Calculated properties

r2SCAN meta-GGA run on Nb₂VIr₅ (Amm2, orthorhombic) finished: E_f = -0.6 eV/atom
HSE06 hybrid DFT run on SnGe₂ (Imma, orthorhombic) (remark: doubtful: it includes the strain energy of another functional's geometry) finished: E_f = 0.1 eV/atom